Simulation summary

[r²SCAN] amorphous InGaZnO4 (cooled at 3 K/ps), O atom (bonded to 1 In, 1 Ga and 1 Zn; 3.56 Å from the defect) at interstitial H (charge -1; as a hydroxyl; nearest metals Ga at 2.6 Å, Ga at 2.6 Å, Zn at 3.1 Å, Zn at 3.1 Å and Zn at 3.2 Å) (remark: not checked against measurements; a learned potential made the glass; metals trap two of the electrons, and in HSE06 such forms are almost never as stable as charge +1; includes a lasting rearrangement of the glass; without the cell's charged background, about 0.2 eV higher per unit of positive charge; with the core hole its sign may differ): initial-state O 1s binding-energy shift (relative to its element's mean in the defect-free film) = -0.52 eV, initial-state O 1s binding-energy shift (relative to the same atom without the defect) = -0.31 eV